compound, symmetry, functional, computed band gap [eV]
Nb2MoW, "Ama2, orthorhombic", DFT-PBEsol, 0.00